Simulation summary

| compound | case | method | remark | result |
|---|---|---|---|---|
| NH2-functionalized Si(100)-(2×1) with one NH2/H pair on each dimer, identically oriented throughout the row | reaction N-H* + AlMe3 → N-AlMe2* + CH4 (first ligand exchange), calculated in a cell of 1.18 square nanometers | HSE06-D3(BJ)//r2SCAN+rVV10 | not checked against measurements | reactant adsorption energy (negative if bound) -1.42 eV; net energy change from isolated reactants to isolated products -1.28 eV; ΔE_rxn (separated reactants → separated products, best site found) -2.12 eV; ΔE_rxn from separated reactants to products still adsorbed on the surface -1.49 eV; desorption energy E_des of the gaseous product 0.21 eV |
| amorphous SiO2 with 4.1 OH per nm² | etch step (*O)Si(OH)3 + HF(g) → *OH + SiF(OH)3(g) (HF breaking the last Si-O back bond; once the site has reacted with 2 H2O), at the Si that starts bonded to O at 1.61, O at 1.61, O at 1.63 and O at 1.65 Å, whose 1.63 Å bond breaks, 1.45 nm² cell | rev-vdW-DF2//r2SCAN+rVV10 | not checked against measurements; one patch of a glass that a learned potential made; one site of one small amorphous model; the surface is metastable, as it has a lower form | reactant adsorption energy (negative if bound) -0.68 eV; net energy change from isolated reactants to isolated products 0.24 eV; E(adsorbed products) − E(separated reactants) -0.74 eV; desorption energy of the gas-phase product 0.98 eV |
| hydrogen-covered GaN(0001) | reaction Mg(C5H5)2(g) + H* → MgC5H5* + C5H6(g) (exchange with a surface group; the molecule's C atom bonds to the surface group's H atom, and the rest of the molecule stays on the surface) at a surface Ga atom, three-quarters of the surface atoms H-terminated, A = 1.05 nm² per cell | RPBE//r2SCAN+rVV10 | not checked against measurements; other bonds change too | adsorption energy before reaction (negative if bound) 0.44 eV; E(separated products) − E(separated reactants) 1.62 eV; reaction energy to the adsorbed product state, referenced to the separated reactants, before desorption 1.57 eV; E_des of the gaseous product 0.06 eV |
| clean Si(001)-(2×1) | reaction BH3(g) → BH2* + H* (dissociative adsorption; BH2 goes to the Ge atom and H to the Si atom) at neighbouring atoms of two dimers in one row (bare Si and bare Ge), cell cross-section 2.36 nm² parallel to the surface | RPBE//r2SCAN+rVV10 | not checked against measurements | adsorption energy before reaction (negative if bound) -1.63 eV; E(product) − E(separated reactants) -0.82 eV |